DFT results

According to r2SCAN, the tetragonal GaRuSbO6(100) surface [P42nm] (outermost layer 3 O, subsurface GaRuSb) has a vertical relaxation of surface oxygen (negative towards the centre of the slab) of 0.08 Å.
According to r2SCAN, the tetragonal CuPdOSe(110) surface [P4/nmm] (outermost layer half a layer of Pd, subsurface CuOSe) has a vertical relaxation of surface palladium (negative towards the centre of the slab) of -0.83 Å.
At the r2SCAN+rVV10 with HSE06 band edges level, Na on Pb's site in Na2PbI4 [Cmmm] (in the growth that favours it most) (remark: further charges may be stable) shows an E_form (E_F at midgap) of 0.44 eV.
According to HSE06, a native Sb interstitial in orthorhombic SbP5O14 [Pnma] has a (+5/+3) level relative to the valence band maximum of 1.53 eV, a (+5/+3) level's depth below the conduction band minimum of 4.79 eV, a (+3/+1) level relative to the valence band maximum of 3.35 eV and a (+3/+1) level's depth below the conduction band minimum of 2.98 eV.
According to r2SCAN+rVV10, the (10-11) surface of SrBi2SnS6 [R3] (ending in half a plane of S over Sn, from the bulk band edges) has an electron affinity (EA) of 4.74 eV.
At the r2SCAN with HSE06 band edges level, a N-on-Ge substitution in triclinic ordered Ge0.1875Si0.8125 [P1] (Wyckoff 1a (0, 0, 0), at the chemical potential limit that most favors the defect) shows an E_form (E_F at midgap) of 3.45 eV.
According to HSE06, the orthorhombic Hg2GeO4(010) surface [Fddd] (outermost layer 2 O, subsurface Hg, from the bulk band edges) has an electron affinity (EA) of 5.51 eV.
At the r2SCAN level, the monoclinic La4Co2Sn5(20-1) surface [C2/m] (outermost layer half a layer of Sn, subsurface La) shows a direction-averaged surface stress (tensile positive) of 0.5 N/m.